ferroelectric o-phase (Pca21) Hf$_{0.5}$Zr$_{0.5}$O$_2$ (001) layer between two grounded Ta-terminated TaN (111) contacts, 8 cation planes thick, ordered alloy, rock-salt TaN strained to fit the film, abrupt single-domain model, polarization counted from cubic fluorite, with 1/2 O removed and 1/2 F added for each outermost cation at its top interface, polarized away from the top interface by TASK on r²SCAN+rVV10 geometries (remark: the same calculation in HSE06 missed its lab check) → electron SBH at the interface on the tail side of the polarization vector 1.46 eV, electron SBH at the interface on the head side of the polarization vector 2.09 eV, depth of the valence-band maximum below the electrode Fermi level (P away from the interface) 3.89 eV, φ$_{Bp}$ at the interface where P points from the film into the electrode 3.27 eV
6L WSe$_2$ with AbA-BcB-CaC-AbA-CaC-AbA stacking, stacking notation starts at the bottom, capitals mark anions by HSE06 on r²SCAN+rVV10 geometries (remark: not checked against measurements) → calculated VBM–CBM gap 1.60 eV
silanol-terminated SiO$_2$ (α-cristobalite, (101) face) with 4.9 single ≡Si–OH sites per nm², C atom (in C2H7NOSb; bonded to 3 H and N; C-N 1.47 Å) of the adsorbed product of the step O-Sb(NMe2)2* + H2O → O-Sb(NMe2)(OH)* + HNMe2 (earlier: Sb(NMe2)3 binds at O-H and loses NMe2 as HNMe2), θ = 0.61 nm⁻² by r²SCAN ΔSCF on r²SCAN+rVV10 geometries (remark: not checked against measurements; the product may have lower forms; less sure, as electrons probably drifted into a level that the hole pulls down) → core-level C 1s binding-energy shift (relative to C bonded to 3 H and N in gaseous Sb(NMe2)3) 0.97 eV, final-state (screening) part of the C 1s shift (relative to C bonded to 3 H and N in gaseous Sb(NMe2)3) -0.40 eV
clean TiO$_2$-terminated tetragonal SrTiO$_3$(001) surface after substitution of 2.5 O nm⁻² by 2 Cl each, reaction O(surface) + 2 HCl(g) → 2 Cl(surface) + H2O(g), 1.21 nm² slab cell by RPBE//r²SCAN+rVV10 (remark: not checked against measurements) → ΔE$_r$ averaged over coverage from 0 to this value -1.27 eV, mean reaction energy between 0.8 nm⁻² and this coverage -1.14 eV
the reaction Al(Me-amd)(C2H5)2* → Al(Me-amd)(C2H5)* + C2H5* on Al/Ru-terminated RuAl(110), Me-amd: N,N'-dimethylacetamidinate by optB88-vdW//rev-vdW-DF2 (remark: this method puts whole depositions too far uphill) → reaction energy with each species adsorbed separately -0.27 eV
C (space group Fd-3m), O on C's site, net spin 1 μB at charge -1 and 0 μB at charge -2 by HSE06 (remark: such energies were too low in their lab check) → vertical absorption energy for exciting an electron from the defect at charge -2 to the conduction band 0.22 eV, vertical photoluminescence energy for hole capture at charge -2 5.08 eV
6-layer stack of BN in Ab Ca Ab Bc Ca Ab stacking, stacking notation starts at the bottom, capitals mark anions by HSE06 on r²SCAN+rVV10 geometries (remark: not checked against measurements) → calculated VBM–CBM gap 5.33 eV
Sr atom inserted into amorphous HfO$_2$, midgap Fermi level by HSE06 on r²SCAN geometries (remark: not checked against measurements; a learned potential made the glass) → equilibrium charge state 2 e
Y+V co-substituted ZrO$_2$ with the tetragonal P42/nmc structure (cation-site fractions: 9.38% Y, 9.38% V), fully relaxed Zr$_{26}$Y$_3$V$_3$O$_{64}$ supercell, one special quasi-random structure by LDA (remark: the same calculation in r2SCAN+rVV10 missed its lab check; the polar phase is strongly distorted) → total energy difference with respect to the polar Pca2_1 polymorph -50.5 meV per formula unit
a-In-Zn-O (cation ratio In:Zn = 1:1), In atom (bonded to 5 O; 2.74 Å from the defect) at interstitial H (charge +1; as a hydroxyl; nearest metals In at 2.4 Å, Zn at 2.4 Å, In at 2.7 Å, Zn at 2.7 Å and In at 2.7 Å) by r2SCAN (remark: such values missed their lab check, which had only other elements; a learned potential made the glass) → ¹¹⁵In nuclear quadrupole coupling constant (C_Q) 201 MHz, electric field gradient asymmetry parameter 0.51
GaN(10-10), with one NH2 on each top Ga and one H on each top N, etch step *Ga + *NH + HF(g) + HF(g) → *Ga-F + *NH-H + HF(g) (HF splitting its H-F bond over Ga and NH, with a second HF as the proton's relay), 0.99 nm² cell by HSE06-D3(BJ)//r²SCAN+rVV10 (remark: not checked against measurements; other bonds change too) → ΔE (separated reactants → separated products) -0.23 eV
cubic Y$_2$O$_3$ (space group Ia$\bar{3}$), Zr incorporated on the Y sublattice adjacent to Hf incorporated on the Y sublattice, charge +1, spin 1/2, on the Y site with 6 O at a mean 2.28 Å and the Y site with 6 O at a mean 2.28 Å, about C1 symmetry, nucleus: Y with 6 O at 2.24 to 2.36 Å, 3.83 Å from the atom with the most spin by DD-PBE0 on HSE06 geometries (remark: hardly checked against measurements for such a metal; the isotropic part lacks core polarization) → ⁸⁹Y isotropic hyperfine coupling constant -5.49 MHz, ⁸⁹Y dipolar hyperfine coupling constant T (A∥ = A$_{iso}$ + 2T) -1.75 MHz